| crystal | symmetry | system | theory | result |
|---|---|---|---|---|
| BiCo₂F₉ | C2, No. 5 | - | r2SCAN+U fit to orders | magnon bandwidth by the fit to orders 34 meV; Curie-Weiss temperature by the fit to orders -259 K; magnon speed by the fit to orders 11.1 km/s; mean-field Néel temperature by the fit to orders 259 K |
| Cs4Ag3InTe4Cl2 | C222 | - | r2SCAN meta-GGA | volume 35.3 Å³ per atom |
| Na₂MnCl₆ | P4₂/mnm, No. 136 | - | DFT (PBE) | computed least direct gap 1.10 eV |
| RuC₃O₃Br₂ | C2/m, No. 12 | - | r2SCAN+rVV10 | lattice energy 142.4 kJ/mol |
| Rb₂Co₂O₅ | Cccm, No. 66 | - | r2SCAN meta-GGA | computed band gap 1.36 eV |
| Ca₂FeTaO₆ | R3, No. 146 | element: Fe | r2SCAN meta-GGA | range of the isomer shifts of ⁵⁷Fe's sites 0.00 mm/s; quadrupole splitting of ⁵⁷Fe 0.21 mm/s |
| LiRuO₂ | Pnnm, No. 58 | - | r2SCAN meta-GGA | density 6.70 g/cm³; energy above competing phases 93 meV/atom; cohesive energy 4.81 eV/atom; states at Fermi level 0.37 per eV per atom |
| Hg₂O | C2/c, No. 15 | - | HSE06 hybrid DFT | computed band gap 0.56 eV |